Y<sub>5</sub>AsSe<sub>3</sub>Te<sub>3</sub> (P3m1, No. 156) by PBE+D3(BJ) → enthalpy of formation -1.07 eV atom⁻¹
GaAl2Sb2As (Cm) by r2SCAN (remark: doubtful: it includes the strain energy of another functional's geometry) → enthalpy of formation -0.33 eV atom⁻¹
Nb<sub>2</sub>Ta<sub>2</sub>CN<sub>3</sub> (Cmmm, No. 65) by PBEsol → enthalpy of formation -1.06 eV atom⁻¹
Fe<sub>7</sub>Mn (Cmmm, No. 65) by PET-OMat-S (machine-learned potential) → enthalpy of formation 0.02 eV atom⁻¹
ZrVN<sub>2</sub> (P-6m2, No. 187) by revPBE (remark: doubtful: it includes the strain energy of another functional's geometry) → enthalpy of formation -1.28 eV atom⁻¹
tetragonal tungsten trioxide (P4/ncc, No. 130) by PBE → enthalpy of formation -2.16 eV atom⁻¹ [lab value: WO3 (P21/c): formation enthalpy -201.45 kcal/mol (298 K, yellow form)]
silver iodide (Fm-3m, No. 225) by PBE+D3(BJ)+SOC → enthalpy of formation -0.37 eV atom⁻¹ [lab value: AgI (iodargyrite, P63mc): formation enthalpy -61.8 kJ/mol, or -0.32 eV/atom (298 K)]
Ti3Co3B (Fd-3m) by PBE → enthalpy of formation -0.32 eV atom⁻¹
Ni4SiGe3 (Pmn21) by PET-OMat-S (machine-learned potential) → enthalpy of formation -0.33 eV atom⁻¹
ScInO<sub>3</sub> (C2/m, No. 12) by RPBE (remark: doubtful: it includes the strain energy of another functional's geometry) → enthalpy of formation -2.38 eV atom⁻¹
InGa<sub>4</sub>ScN<sub>6</sub> (P3m1, No. 156) by MACE-MPA-0 (machine-learned potential) → enthalpy of formation -0.57 eV atom⁻¹
Na<sub>6</sub>ZnGe<sub>2</sub> (C2/m, No. 12) by r2SCAN → enthalpy of formation -0.16 eV atom⁻¹
HfZr<sub>2</sub>Se<sub>6</sub> (P-3m1, No. 164) by PBE (remark: doubtful: it includes the strain energy of another functional's geometry) → enthalpy of formation -1.01 eV atom⁻¹
V<sub>2</sub>PtNiSi<sub>4</sub> (Pm, No. 6) by PBE (remark: doubtful: it includes the strain energy of another functional's geometry) → enthalpy of formation -0.32 eV atom⁻¹
WMoS<sub>2</sub>Se<sub>2</sub> (P3m1, No. 156) by LDA+SOC (remark: doubtful: it includes the strain energy of another functional's geometry) → enthalpy of formation -0.83 eV atom⁻¹
AuInSn<sub>2</sub> (P-3m1, No. 164) by WC → enthalpy of formation -0.05 eV atom⁻¹
Co<sub>2</sub>Pd (P-3m1, No. 164) by PET-OMat-S (machine-learned potential) → enthalpy of formation 0.07 eV atom⁻¹
tetragonal La<sub>4</sub>Co<sub>3</sub>O<sub>10</sub> by PBEsol → enthalpy of formation -2.52 eV atom⁻¹
NaInS<sub>2</sub> (I-42d, No. 122) by PBE (remark: doubtful: it includes the strain energy of another functional's geometry) → enthalpy of formation -0.92 eV atom⁻¹
Mg<sub>2</sub>ScVO<sub>6</sub> (Cc, No. 9) by PBE → enthalpy of formation -2.72 eV atom⁻¹
LuAP (R3c, No. 161) by PBEsol → enthalpy of formation -3.33 eV atom⁻¹
ZrVC<sub>2</sub> (R-3m, No. 166) by PBE → enthalpy of formation -0.61 eV atom⁻¹
Pb<sub>2</sub>Hg<sub>3</sub>S<sub>4</sub>Se (Imm2, No. 44) by PET-OMat-S (machine-learned potential) → enthalpy of formation -0.22 eV atom⁻¹
YLaAl2O6 (P21/c) by PBE (remark: doubtful: it includes the strain energy of another functional's geometry) → enthalpy of formation -3.05 eV atom⁻¹
NbHfO4 (No. 65) by r2SCAN → enthalpy of formation -3.19 eV atom⁻¹
Pd3In4 (I4/mmm) by LDA → enthalpy of formation -0.43 eV atom⁻¹
SRO (Imma, No. 74) by PBE (remark: doubtful: it includes the strain energy of another functional's geometry) → enthalpy of formation -1.90 eV atom⁻¹
MgB<sub>2</sub>ZrO<sub>6</sub> (R-3, No. 148) by PBE → enthalpy of formation -2.82 eV atom⁻¹
indium nitride (P-6m2, No. 187) by PET-OMat-S (machine-learned potential) → enthalpy of formation 0.58 eV atom⁻¹ [lab value: InN (P63mc): formation enthalpy -0.104 eV/atom (298 K)]
hexagonal rhenium diboride (P6<sub>3</sub>/mmc, No. 194) by PBEsol (remark: doubtful: it includes the strain energy of another functional's geometry) → enthalpy of formation -0.46 eV atom⁻¹
Co<sub>11</sub>Pd<sub>3</sub> (P3m1, No. 156) by PBE (remark: doubtful: it includes the strain energy of another functional's geometry) → enthalpy of formation 0.08 eV atom⁻¹
InGa<sub>2</sub>Al<sub>2</sub>Sb<sub>5</sub> (Cm, No. 8) by PBE → enthalpy of formation -0.15 eV atom⁻¹